First-principles data

r2SCAN predicts that KAlSiS4 [P4/nbm] has a density of 1.99 g/cm³ and a cohesive energy of 4.24 eV/atom.
PBE predicts that Lu$_2$SiO$_4$S [P4/nmm] has a density of 6.61 g/cm³, an energy above competing phases of 118 meV/atom and a cohesive energy of 6.43 eV/atom.